DFT results

With r2SCAN on HSE06 geometries, we obtain for V_Si-Al_Si in diamond cubic Si (charge 0, spin 1/2, about C2h symmetry, nucleus: Si with 4 Si at 2.35 to 2.36 Å, 3.96 Å from the atom with the most spin, mean of 4 alike) (remark: sensitive to the k-mesh) a site spin magnetisation (Voronoi-cell integration) of 0.020 electrons.

With DD-PBE0 on HSE06 geometries, we obtain for V_C-Si_C in 4H-SiC in P6₃mc, hexagonal (4H polytype, charge +1, spin 1/2, on the quasi-cubic site of C and the quasi-cubic site of C, about C1 symmetry, nucleus: Si with 2 C at 1.89 Å and 2 Si at 2.20 to 2.56 Å, 3.2 Å from the atom with the most spin) a site spin magnetisation (Voronoi-cell integration) of 0.107 electrons.

Calculations on Cr_Hf in m-HfO₂ (charge +2, spin 1, about C1 symmetry, nucleus: Cr with 6 O at 1.65 to 2.18 Å, part of the defect and with the most spin) with r2SCAN on HSE06 geometries (remark: a lower, rearranged state exists) yield a site spin magnetisation (Voronoi-cell integration) of 1.121 electrons.